Calculated properties

Within r2SCAN+U+rVV10, Ni3CuO4 (space group I4/mcm, #140) is found to have a formation energy per atom of -1.10 eV atom⁻¹.

NbZnMgLaN4 (space group P31, #144) was studied in r²SCAN, where its formation energy per atom equals -1.09 eV atom⁻¹.